First-principles data

formula	symmetry	method	real dielectric function ε1(633 nm)	imaginary permittivity ε″ at 633 nm
Sr3Ir2Ge4	C2/m	r²SCAN	3.2	10
Sc4Rh2PdAu	R-3m	r²SCAN	-6.1	8.6